First-principles data

Calculations on rhenium on the silicon site in beta-Si3N4 (charge +1, spin 1, about Cs symmetry, nucleus: Re with 4 N at 1.85 to 1.94 Å, part of the defect and with the most spin) with HSE06 yield a ∫(ρ↑ − ρ↓) dV over the atom's Voronoi cell of 1.345 electrons, a s-orbital spin population in the atom's PAW sphere of 0.014 electrons, a p-orbital spin population in the atom's PAW sphere of 0.013 electrons and an atomic d spin population ρ_d (PAW sphere) of 1.349 electrons. Calculations on an O atom (bonded to 3 Ga and 1 Zn; to 3 Ga without the defect; 3.45 Å from the defect) at interstitial H (charge +1; as a hydroxyl; nearest metals Ga at 2.5 Å, Ga at 2.6 Å, Ga at 2.6 Å, Ga at 2.7 Å and Ga at 3.3 Å) in non-crystalline Ga-Zn oxide of metal composition Ga:Zn = 5:1 with r²SCAN (remark: not checked against measurements; a learned potential made the glass; includes a lasting rearrangement of the glass; without the cell's charged background, about 0.2 eV higher per unit of positive charge; with the core hole its sign may differ) yield an O 1s XPS binding energy shift (initial-state approximation) referenced to the mean of all O sites in the defect-free film of -0.05 eV and a defect-induced initial-state shift in the O 1s binding energy of the same atom of -0.01 eV. Calculations on Li-P co-doped h-BN-like AlN (8.33% Li, 8.33% P of cation sites), constrained to be planar (fully relaxed Al40Li4P4N48 supercell, one special quasi-random structure) with r²SCAN (remark: not checked against measurements) yield an energy relative to the wurtzite phase of 165.9 meV per formula unit. Calculations on W on C's site in 4H-SiC (P63mc) (4H polytype, hexagonal (h) C site, charge +2, W relaxed off the site, like an interstitial beside a vacancy) with PBEsol (remark: from a small supercell, whose images affect the defect strongly) yield a W–C distance (3rd to 4th nearest C among the neighbors of W and of its initial site) of 2.38 Å, a stretching constant k(W–C) for the 3rd–4th nearest C among atoms neighboring W or its starting site of 3.8 eV/Å², a d(W–Si) for the 4th–5th nearest Si atoms among those neighbouring W or its original site of 2.46 Å, a W–Si stretching force constant for the 4th to 5th nearest Si among the neighbors of W and of its initial site of 8.8 eV/Å², a tungsten–silicon separation for the 6th closest Si in the combined coordination environment of W and its unrelaxed site of 3.31 Å and a radial force constant for the 6th shortest W–Si contact (counting Si atoms neighbouring W or its unrelaxed site) of -2.5 eV/Å². Calculations on an O atom (bonded to 1 Ga and 2 Zn; 3.34 Å from the defect) at an O vacancy (charge +2; the missing O was bonded to 4 Zn; nearest metals Zn at 2.3 Å, Zn at 2.5 Å, Zn at 2.7 Å, Zn at 2.7 Å and Ga at 3.3 Å) in non-crystalline Ga-Zn oxide of metal composition Ga:Zn = 1:1 with r²SCAN (remark: not checked against measurements; a learned potential made the glass; without the cell's charged background, about 0.2 eV higher per unit of positive charge; with the core hole its sign may differ) yield an O 1s XPS binding energy shift (initial-state approximation) referenced to the mean of all O sites in the defect-free film of -0.10 eV and a defect-induced initial-state shift in the O 1s binding energy of the same atom of 0.31 eV. Calculations on Nb on Hf's site next to interstitial F in monoclinic HfO2 (P21/c) (charge +1, spin 1/2, about C1 symmetry, nucleus: F with 2 O at 2.09 to 2.34 Å and 3 Hf at 2.23 to 2.42 Å, part of the defect, 2.09 Å from the atom with the most spin) with HSE06 (remark: in a test radical the isotropic part was over 25% off the all-electron value) yield an isotropic part of the fluorine-19 hyperfine coupling of 318 MHz and an anisotropic ¹⁹F hyperfine constant b (A∥ = a + 2b) of 181 MHz. Calculations on the decomposition of surface-bound SiH3Cl to surface-bound SiH3 and Cl on Si-terminated PtSi(011) (b < a < c) bearing an Pt precoverage of 17.7 per nm² (slab cell with a surface area of 1.58 nm²) with harmonic transition-state theory on rev-vdW-DF2 (remark: this method missed its lab check on clean surfaces' barriers; an adsorbed state may be short-lived; it may split as it lands; the path may rise further; only an estimate, as no saddle converged; further bonds break past the saddle) yield a log10 of the forward rate constant in s⁻¹ at 200 °C of 12.4, a log10 of the forward rate constant in s⁻¹ at 300 °C of 12.3 and a log10 of the forward rate constant in s⁻¹ at 400 °C of 12.3. With r²SCAN, we obtain for a Zn atom (with a share of the trapped electrons; neighbours O at 1.94, 1.96 and 2.06 Å; nearest metal In at 2.65 Å; 4.12 Å from the defect) at interstitial H (charge -1; as a hydroxyl; nearest metals In at 2.5 Å, In at 2.6 Å, In at 2.6 Å, In at 2.8 Å and In at 2.9 Å) in amorphous In-Zn oxide (In:Zn = 5:1) (remark: such values missed their lab check; a learned potential made the glass; it may ionize in a larger cell; metals trap two of the electrons, and in HSE06 such forms are almost never as stable as charge +1) a QCC C_Q for Zn-67 of -17.8 MHz and an asymmetry parameter η of the electric field gradient tensor of 0.21.